According to PBEsol on HSE06 geometries, the Mg–vacancy complex (Mg_Si–V_C) in 4H-carborundum (4H polytype, charge +1, spin 1/2, on the hexagonal site of Si and the quasi-cubic site of C, about C1 symmetry, nucleus: C with 4 Si at 1.88 to 1.89 Å, 2.91 Å from the atom with the most spin, the 3rd highest in isotropic coupling's size of 3 such) has an isotropic ¹³C hyperfine coupling a of 6.83 MHz, an axial ¹³C hyperfine coupling b (A∥ = a + 2b) of 5.65 MHz and a net spin on the atom (in its Voronoi cell) of 0.053 electrons.